r2SCAN+rVV10 run on unsupported 2-cation-layer HfO2 (-111) slab cleaved from the monoclinic P21/c phase, with 4 × (O replaced by 2 F) on each face per 44 Å² cell (remark: not checked against measurements; it may have no barrier to the lower form; only metastable) finished: energy above the lowest structure found for this film = 64 meV per cation
r2SCAN+rVV10 run on a free-standing (011) film of 8 cation layers cut from polar orthorhombic (Pca21) Hf0.5Zr0.5O2, polar axis c, Hf and Zr in alternate planes, with 1 H2O taken up on each face per 37 Å² cell (remark: not checked against measurements; includes the effect of the field from its faces' net charge; it may have no barrier to the lower form; only metastable) finished: energy above the lowest structure found for this film = 31 meV per cation
r2SCAN+rVV10 run on a free-standing (100) film of 8 cation layers cut from tetragonal (P42/nmc) ZrO2, indexed on a 3.6 × 3.6 × 5.2 Å cell, with 1 × (O replaced by 2 F) on each face per 37 Å² cell (remark: not checked against measurements; it may have no barrier to the lower form; only metastable) finished: energy above the lowest structure found for this film = 6 meV per cation